Calculated properties

compound	symmetry	method	bulk elastic modulus [GPa]
Sc4Ir5Al	P4/mmm, no. 123	r2SCAN meta-GGA	192
MgZnS2	Cm	r2SCAN meta-GGA	68
YGa	Cmcm	r2SCAN meta-GGA	72
LaRh3Si2	P6/mmm, no. 191	r2SCAN meta-GGA	179
Fe3O2F4	C2, no. 5	r2SCAN+U	143
YAgS2	Pnma, no. 62	r2SCAN meta-GGA	61
Ca2GaAl3	Pmm2	r2SCAN meta-GGA	44
PtBiAs	P213, no. 198	r2SCAN meta-GGA	116
Sm2Fe17N3	R-3m	r2SCAN meta-GGA	154
NaZn13	Fm-3c, no. 226	r2SCAN meta-GGA	80
La2GaGe2	C2/m, no. 12	r2SCAN meta-GGA	66
Ti5Ru4Rh	P4/mmm, no. 123	r2SCAN meta-GGA	226